We ran PET-OMAD-S (machine-learned potential) on Ta2CSi (space group R-3m) and found that its lowest optical phonon at the zone centre (negative if imaginary) is 108.8 cm⁻¹.
We ran PBE+D3 on alpha-stannous oxide ((001) biaxial strain, ε = +1.2%) and found that its lowest optical phonon at the zone centre (negative if imaginary) is 103.9 cm⁻¹.
We ran DFT (LDA) on TiSiTe2 (space group Pmm2) and found that its lowest optical phonon at the zone centre (negative if imaginary) is -25.96 cm⁻¹.
When scandium orthoaluminate (space group R3c) ((0001) biaxial strain, ε = +1.5%) is calculated with rigid-ion Morse (force field), the lowest optical phonon at the zone centre (negative if imaginary) is 206.1 cm⁻¹.
We ran SevenNet-0 (machine-learned potential) on a 2D form of InGaSSe and found that its lowest optical phonon at the zone centre (negative if imaginary) is 33.83 cm⁻¹.
We ran DFT-PBE on wurtzite magnesium telluride (space group P63mc) ((11-20) biaxial strain, ε = +0.8%) and found that its lowest optical phonon at the zone centre (negative if imaginary) is 39.67 cm⁻¹, its mean electronic relative permittivity is 5.482 and its long-wavelength refractive index (mean over directions) is 2.341.
When TaP (space group I41md) is calculated with DFT (LDA), the lowest optical phonon at the zone centre (negative if imaginary) is 145.8 cm⁻¹.
When Ge2Bi2S2Te3 (space group Cm) is calculated with PET-OMat-S (machine-learned potential), the lowest optical phonon at the zone centre (negative if imaginary) is -144.1 cm⁻¹.
When TaAs (space group P-6m2) (-3% biaxial strain in the (0001) plane) is calculated with DFT-PBE, the lowest optical phonon at the zone centre (negative if imaginary) is 239.3 cm⁻¹.
When a 2D form of molybdenum(IV) telluride (strained -1% along both in-plane axes) is calculated with DFT-PBE, the lowest optical phonon at the zone centre (negative if imaginary) is 114.0 cm⁻¹.
We ran DFT-PBEsol on Sr2HfZrO6 (space group P4/mmm) (at the lattice parameters of Ba2HfZrO6) and found that its lowest optical phonon at the zone centre (negative if imaginary) is -71.69 cm⁻¹, its mean electronic relative permittivity is 4.546, its long-wavelength refractive index (mean over directions) is 2.132 and its birefringence (extraordinary less ordinary index) is -0.002.
We ran SevenNet-l3i5 (machine-learned potential) on Ni4AlSi (space group P-6m2) and found that its lowest optical phonon at the zone centre (negative if imaginary) is 53.54 cm⁻¹.
When SiGe (space group Pmma) is calculated with DFT-PBE, the lowest optical phonon at the zone centre (negative if imaginary) is 98.80 cm⁻¹.
When WMo (space group Cmmm) (uniaxial [001] strain of +1.6%) is calculated with EAM (force field), the lowest optical phonon at the zone centre (negative if imaginary) is 142.7 cm⁻¹.
When InScO3 (space group R32) is calculated with DFT-PBEsol, the lowest optical phonon at the zone centre (negative if imaginary) is 154.3 cm⁻¹.
We ran PET-MAD-S 1.6 (machine-learned potential) on Na4BaN2 (space group I41/amd) and found that its lowest optical phonon at the zone centre (negative if imaginary) is -93.32 cm⁻¹.